Calculated properties

Task: estimate the HSEsol result for the (100) surface of tetragonal CoTi₂Si₂ (P4/mbm, tetragonal) (5.9 Å slab) (remark: doubtful: it includes the strain energy of another functional's geometry).
Answer: surface energy 2.8 J/m2

Q: What does PET-OMat-S (machine-learned potential) give for the (100) surface of tetragonal CaMnIrGe₂ (I4̄m2, tetragonal) (8.0 Å slab)?
A: The surface energy is 1.2 J/m2.

Q: What does HSE06 give for the (110) surface of cubic ZrPtZnIn (F4̄3m, cubic) (6.9 Å slab) (remark: doubtful: it includes the strain energy of another functional's geometry)?
A: The surface energy is 1.1 J/m2.

Task: estimate the MACE-MPA-0 (machine-learned potential) result for the (110) surface of monoclinic Fe₂Ni₅ (C2/c, monoclinic) (8.0 Å slab).
Answer: surface energy 2.4 J/m2

Task: estimate the HSEsol result for the (100) surface of Cs3H2F (I4/mmm) (6.5 Å film) (remark: doubtful: it includes the strain energy of another functional's geometry).
Answer: surface energy 0.3 J/m2

Q: What does PBEsol give for the (11-20) surface of Sc4Ru2PdGa (R-3m) (6.8 Å film)?
A: The surface energy is 1.7 J/m2.

Q: What does HSE06 give for the (101̄0) surface of MgZn2-type KNa₂ (6.3 Å slab) (remark: doubtful: it includes the strain energy of another functional's geometry)?
A: The surface energy is 0.2 J/m2.

Q: What does r2SCAN give for the (100) surface of RhPt8Pd2 (C2/m) (13.6 Å film)?
A: The surface energy is 1.9 J/m2.

Q: What does BEEF-vdW give for the (100) surface of orthorhombic NbWB (Cmcm, orthorhombic) (9.7 Å slab) (remark: doubtful: it includes the strain energy of another functional's geometry)?
A: The surface energy is 4.1 J/m2.

Q: What does AM05 give for the (11-20) surface of Ag5Cu2 (R-3m) (4.2 Å film) (remark: doubtful: it includes the strain energy of another functional's geometry)?
A: The surface energy is 1.4 J/m2.

Task: estimate the PBEsol result for the (110) surface of tetragonal Ag₃Cu₇ (P4mm, tetragonal) (7.7 Å slab).
Answer: surface energy 1.5 J/m2

Task: estimate the HSE06 result for the (101̄1) surface of trigonal La₂Pd₆In (P3̄m1, trigonal) (3.9 Å slab) (remark: doubtful: it includes the strain energy of another functional's geometry).
Answer: surface energy 1.0 J/m2

Q: What does MACE-MPA-0 (machine-learned potential) give for the (112̄0) surface of rhombohedral Mg₂Cd₂S₃Te (R3m, rhombohedral) (10.5 Å slab)?
A: The surface energy is 0.3 J/m2.

Task: estimate the HSE06 result for the (010) surface of monoclinic TaPt₅ (C2/m, monoclinic) (7.8 Å slab) (remark: doubtful: it includes the strain energy of another functional's geometry).
Answer: surface energy 2.4 J/m2

Q: What does PBEsol give for the (100) surface of MoRu4Al3 (I4/mmm) (8.5 Å film)?
A: The surface energy is 2.7 J/m2.

Q: What does PBEsol give for the (001) surface of monoclinic KNaZnSe₂ (C2/c, monoclinic) (10.8 Å slab)?
A: The surface energy is 0.3 J/m2.

Q: What does HSE12s give for the (100) surface of tetragonal RbLiCl₂ (P4/nmm, tetragonal) (9.4 Å slab) (remark: doubtful: it includes the strain energy of another functional's geometry)?
A: The surface energy is 0.2 J/m2.

Task: estimate the PBEsol+SOC result for the (110) surface of rocksalt neodymium mononitride (3.5 Å slab).
Answer: surface energy 1.1 J/m2

Q: What does LDA give for the (0001) surface of NiCu2 (P-3m1) (12.2 Å film) (remark: doubtful: it includes the strain energy of another functional's geometry)?
A: The surface energy is 1.9 J/m2.

Q: What does r2SCAN+SOC give for the (001) surface of CaPdIn2 (Cmcm) (3.9 Å film) (remark: doubtful: it includes the strain energy of another functional's geometry)?
A: The surface energy is 1.1 J/m2.

Q: What does HSE06 give for the (110) surface of MnPd3Ga2 (P4/mmm) (6.6 Å film) (remark: doubtful: it includes the strain energy of another functional's geometry)?
A: The surface energy is 1.0 J/m2.

Q: What does r2SCAN give for the (100) surface of tetragonal BaAuNiSn₂ (P4/nmm, tetragonal) (4.7 Å slab)?
A: The surface energy is 0.7 J/m2.

Q: What does PBEsol give for the (100) surface of tetragonal NbW (P4/nmm, tetragonal) (11.3 Å slab)?
A: The surface energy is 2.9 J/m2.

Task: estimate the WC result for the (001) surface of YScPd (Pnma) (12.5 Å film) (remark: doubtful: it includes the strain energy of another functional's geometry).
Answer: surface energy 1.4 J/m2

Q: What does r2SCAN give for the (11-20) surface of RhSn (P63/mmc) (7.8 Å film)?
A: The surface energy is 1.4 J/m2.

Task: estimate the r2SCAN result for the (010) surface of monoclinic Nb₄W₃ (Cm, monoclinic) (8.0 Å slab).
Answer: surface energy 3.2 J/m2

Task: estimate the OFR2 result for the (101̄1) surface of hexagonal barium disilicide (P6/mmm, hexagonal) (14.5 Å slab) (remark: doubtful: it includes the strain energy of another functional's geometry).
Answer: surface energy 0.4 J/m2

Q: What does r2SCAN give for the (112̄0) surface of rhombohedral calcium zirconium oxide (R3c, rhombohedral) (5.6 Å slab)?
A: The surface energy is 1.3 J/m2.

Task: estimate the r2SCAN result for the (101̄0) surface of rhombohedral CoNi₃ (R3̄m, rhombohedral) (4.2 Å slab).
Answer: surface energy 2.5 J/m2

Task: estimate the SevenNet-l3i5 (machine-learned potential) result for the (010) surface of monoclinic Zr₂S₃ (C2/m, monoclinic) (21.4 Å slab).
Answer: surface energy 0.5 J/m2

Task: estimate the r2SCAN+SOC result for the (100) surface of tetragonal NaAcPb₂S₄ (I4/mmm, tetragonal) (8.9 Å slab) (remark: doubtful: it includes the strain energy of another functional's geometry).
Answer: surface energy 0.4 J/m2

Task: estimate the N12 result for the (110) surface of tetragonal Ta₈Co (I4/mmm, tetragonal) (20.3 Å slab) (remark: doubtful: it includes the strain energy of another functional's geometry).
Answer: surface energy 2.8 J/m2